Sc4Sb4SeS3 [I4mm] by HSE (remark: doubtful: it includes the strain energy of another functional's geometry) → energy relative to the composition-weighted average of ScSbS and ScSbSe in their P4/nmm forms 5.660 meV/atom